With r2SCAN, we obtain for AgPd2 [I4/mmm] a shear modulus of 51 GPa and an E-modulus of 139 GPa.

Calculations on Pb3RhNi [Pnma] with PBEsol yield a shear modulus of 31 GPa and an E-modulus of 84 GPa.

Calculations on Co3O6H2 [Pnma] with r2SCAN+U yield a shear modulus of 109 GPa and an E-modulus of 268 GPa.

With r2SCAN, we obtain for Ir13Co5Mn2 [P4/mmm] a shear modulus of 167 GPa and an E-modulus of 419 GPa.

With r2SCAN, we obtain for SnHfO4 [Cmmm] a shear modulus of 104 GPa and an E-modulus of 268 GPa.

Calculations on CoRe3 [R-3m] with r2SCAN yield a shear modulus of 167 GPa and an E-modulus of 433 GPa.

With r2SCAN+U, we obtain for TiHfNiO5 [Pnma] a shear modulus of 66 GPa and an E-modulus of 176 GPa.

Calculations on GaMo3Se3 [P-3] with r2SCAN yield a shear modulus of 21 GPa and an E-modulus of 53 GPa.

With r2SCAN+rVV10, we obtain for YBa2O3 [P4/nmm] a shear modulus of 25 GPa and an E-modulus of 64 GPa.

With r2SCAN, we obtain for InPt2Th2 [P4/mbm] a shear modulus of 41 GPa and an E-modulus of 110 GPa.

With r2SCAN+rVV10, we obtain for MoB4 [R-3m] a shear modulus of 223 GPa and an E-modulus of 533 GPa.

With r2SCAN, we obtain for YGeTe3 [P-31c] a shear modulus of 11 GPa and an E-modulus of 27 GPa.